Calculated properties

| Formula | Space group | Functional | net magnetic moment μ [Bohr magnetons per atom] |
|---|---|---|---|
| RhPtAl2 | P2_1, no. 4 | r2SCAN meta-GGA | 0.00 |
| LiAlSiSe4 | I-4 | r²SCAN+rVV10 | 0.00 |